| Formula | Symmetry | Method | Remark | Energy of mixing from Rb3RhCl6 and Rb3RhF6 in the P-3m1 structure [meV/atom] |
|---|---|---|---|---|
| Rb3RhCl2F4 | C2/m, monoclinic | r2SCAN | doubtful: the cell and its end members may not have kept one structure | 1.750 |
| Rb3RhClF5 | Cm | r2SCAN | doubtful: the cell and its end members may not have kept one structure | 4.321 |
| Rb3RhCl5F | Cm, monoclinic | r2SCAN | doubtful: the cell and its end members may not have kept one structure | 6.664 |